Simulation summary

Calculations on orthorhombic MnZnB (Cmmm) with MACE-MPA-0 (machine-learned potential) yield an atomic volume of 11 Å³ per atom.